* PtO2 in R-3m: optB86b-vdW magnetic moment per atom 0.00 Bohr magnetons per atom
* Li5Sn2Bi in P4/nmm: r²SCAN magnetic moment per atom 0.00 Bohr magnetons per atom
* GaCl2F in Immm: r2SCAN+rVV10 magnetic moment per atom 0.00 Bohr magnetons per atom
* PbTi3O7 in C2/c: r²SCAN magnetic moment per atom 0.00 Bohr magnetons per atom
* NiK2F5 in P212121: r2SCAN+U (remark: the magnetic order is undecided) magnetic moment per atom 0.00 Bohr magnetons per atom
* IrTe2 in Pnma: r²SCAN magnetic moment per atom 0.00 Bohr magnetons per atom
* Pd5Zr4Sb5 in I-4: r²SCAN magnetic moment per atom 0.00 Bohr magnetons per atom
* Ti6NbVCN7 in R3m: r²SCAN magnetic moment per atom 0.00 Bohr magnetons per atom